DFT results

According to r2SCAN, B_i migration in hexagonal pentatitanium trisilicide (Ti5Si3) (space group P6_3/mcm) (rate-limiting transition state for 3D diffusion, B with 2 Si and 4 Ti neighbors) has a nearest B–Si separation of 1.99 Å, a nearest B–Ti separation of 2.02 Å, a d(B–nearest ideal Ti site) of 1.50 Å and a jump length λ of the boron atom of 2.29 Å.